formula, symmetry, case, theory, V/N [A^3/atom]
Fe₂Ni₅Pt, Cmmm, +0.5% biaxial strain in the (001) plane, EAM (force field), 11.3